Simulation summary

formula; space group; system; experiment; theory; remark; result
TaVC2; P-6m2; +2% uniaxial strain along [0001]; -; DFT (LDA); -; "DOS near E_F (about ±0.2 eV) 0.490 states/eV per atom; energy relative to the unstrained structure 4.188 meV atom⁻¹; longitudinal stress in uniaxial tension (+) or compression (−) 6.769 GPa"
ZrNbN₂; P4/mmm, no. 123; -; -; DFT-PBE; -; DOS near E_F (about ±0.2 eV) 0.446 states/eV per atom
Ge₂InSbTe₅; P3m1, no. 156; uniaxial ε_[1-100] = +3%, ε_⊥ = 0; -; rVV10; doubtful; DOS near E_F (about ±0.2 eV) 0.316 states/eV per atom
Ni₆AuHg; P-6m2, no. 187; biaxially strained by +1.5% in the (11-20) plane; -; DFT-PBEsol; -; "DOS near E_F (about ±0.2 eV) 1.422 states/eV per atom; spin polarization near E_F -66.21 %; maximum local spin moment 0.429 μB; energy relative to the unstrained structure 4.488 meV atom⁻¹; avg. in-plane stress (+ = tension) 4.078 GPa"
CaPd; Pm-3m, no. 221; with the lattice vectors of CaHg; -; DFT-r2SCAN; -; DOS near E_F (about ±0.2 eV) 0.373 states/eV per atom
Pt₂SSe₃; Cm, no. 8; biaxially strained by -0.8% in the (100) plane; -; DFT (LDA); doubtful; DOS near E_F (about ±0.2 eV) 0.208 states/eV per atom
Na₂HfVO₄; P4/mmm, no. 123; -; -; DFT-PBEsol; -; "DOS near E_F (about ±0.2 eV) 0.295 states/eV per atom; spin polarization near E_F 51.21 %; maximum local spin moment 1.828 μB"
PbTl₂GeTe₂; -; 2D sheet; -; DFT-PBE; doubtful; DOS near E_F (about ±0.2 eV) 0.049 states/eV per atom
TiMoAl6; C2/m; -; -; DFT-PBEsol; -; DOS near E_F (about ±0.2 eV) 0.249 states/eV per atom
vanadia; Cmmm, no. 65; with the lattice vectors of Ta₂O₅; -; DFT-PBEsol; -; DOS near E_F (about ±0.2 eV) 0.324 states/eV per atom
PbNbO3; Pm-3m; -; -; DFT-PBEsol; -; DOS near E_F (about ±0.2 eV) 0.378 states/eV per atom
SrTl; Pm-3m, no. 221; -; -; WC; -; "DOS near E_F (about ±0.2 eV) 0.583 states/eV per atom; avg. Fermi velocity v_F 7.567 10⁵ m/s; orientationally averaged unscreened plasma frequency 5.506 eV; ρ_0λ averaged over transport directions 13.88 10⁻¹⁶ Ω m²"
In; I41/amd; -; -; DFT-PBEsol; -; "DOS near E_F (about ±0.2 eV) 0.532 states/eV per atom; avg. Fermi velocity v_F 13.12 10⁵ m/s"
EuAl₄; I4/mmm, no. 139; -; -; DFT-PBE; doubtful; "DOS near E_F (about ±0.2 eV) 0.399 states/eV per atom; spin polarization near E_F 31.38 %"
ZrTiSiGe; Pmmm, no. 47; +3% axial strain in the [001] direction; -; DFT-r2SCAN; -; "DOS near E_F (about ±0.2 eV) 0.416 states/eV per atom; avg. Fermi velocity v_F 4.118 10⁵ m/s"
bismuth(I) iodide; Pm-3m, no. 221; -; -; DFT (LDA); doubtful; DOS near E_F (about ±0.2 eV) 0.813 states/eV per atom
TiIr₂PtSi₄; Pm, no. 6; -3% axial strain in the [010] direction; -; DFT-PBEsol; -; "DOS near E_F (about ±0.2 eV) 0.483 states/eV per atom; energy relative to the unstrained structure 3.343 meV atom⁻¹; longitudinal stress in uniaxial tension (+) or compression (−) -2.251 GPa"
Mn₂AlP₂; Cmmm, no. 65; -; -; DFT-r2SCAN; -; "DOS near E_F (about ±0.2 eV) 0.547 states/eV per atom; spin polarization near E_F 10.93 %; maximum local spin moment 2.654 μB"
ScBN₂; P4/mmm, no. 123; -; -; WC; doubtful; DOS near E_F (about ±0.2 eV) 0.171 states/eV per atom
AgIn; P4/mmm, no. 123; with the lattice vectors of CuIn; -; DFT (LDA); -; "DOS near E_F (about ±0.2 eV) 0.323 states/eV per atom; avg. Fermi velocity v_F 11.96 10⁵ m/s"
GeSi₂C₂Sn; Cm, no. 8; biaxially strained by +0.75% in the (100) plane; -; DFT-PBE; -; "DOS near E_F (about ±0.2 eV) 0.092 states/eV per atom; energy relative to the unstrained structure 1.305 meV atom⁻¹; avg. in-plane stress (+ = tension) 1.926 GPa"
TaNb₃AsP₃; Pmm2, no. 25; -; -; DFT-PBEsol; doubtful; DOS near E_F (about ±0.2 eV) 0.116 states/eV per atom
niobium monophosphide; P-6m2, no. 187; -; -; WC+SOC; -; "DOS near E_F (about ±0.2 eV) 0.312 states/eV per atom; avg. Fermi velocity v_F 2.969 10⁵ m/s"
Sr2FeNbO6; P4/mmm; +4.5% biaxial strain in the (110) plane, other dimensions held; -; DFT-r2SCAN; -; "DOS near E_F (about ±0.2 eV) 0.147 states/eV per atom; spin polarization near E_F -65.91 %; maximum local spin moment 4.022 μB; energy relative to the unstrained structure 52.64 meV atom⁻¹; avg. in-plane stress (+ = tension) 13.51 GPa"
MnFeCo₂Ni₄; Pmm2, no. 25; -; -; DFT-PBEsol; -; "DOS near E_F (about ±0.2 eV) 0.986 states/eV per atom; spin polarization near E_F -8.61 %; maximum local spin moment 2.908 μB"
AgInSn; I4mm; -; -; DFT-PBE; doubtful; "DOS near E_F (about ±0.2 eV) 0.458 states/eV per atom; avg. Fermi velocity v_F 10.64 10⁵ m/s"
VSe2; -; sheet, on the lattice of SnSe2; -; DFT-PBEsol; -; "DOS near E_F (about ±0.2 eV) 1.315 states/eV per atom; spin polarization near E_F 88.02 %; maximum local spin moment 1.385 μB"
half-Heusler PdMnSb; F-43m; -; ordered moment 3.95 μB (half-Heusler, for Mn, spin moment only, XMCD sum rules); DFT (LDA); -; "DOS near E_F (about ±0.2 eV) 0.234 states/eV per atom; avg. Fermi velocity v_F 8.629 10⁵ m/s; spin polarization near E_F 91.98 %; maximum local spin moment 3.636 μB"
SrPbNb₂O₆; P4/mmm, no. 123; biaxially strained by +1% in the (001) plane; -; DFT-PBE; -; "DOS near E_F (about ±0.2 eV) 0.332 states/eV per atom; energy relative to the unstrained structure 2.930 meV atom⁻¹; avg. in-plane stress (+ = tension) 3.354 GPa"
InGa₄AsSb₄; R3m, no. 160; -; -; DFT-PBE; -; DOS near E_F (about ±0.2 eV) 0.050 states/eV per atom
BaTl₂; P6₃/mmc, no. 194; biaxially strained by +1.5% in the (0001) plane; -; rSCAN; doubtful; DOS near E_F (about ±0.2 eV) 0.144 states/eV per atom
RbLaIrO₄; I4mm, no. 107; biaxially strained by +1% in the (100) plane; -; DFT-PBE; -; "DOS near E_F (about ±0.2 eV) 0.450 states/eV per atom; energy relative to the unstrained structure -1.347 meV atom⁻¹; avg. in-plane stress (+ = tension) 0.409 GPa"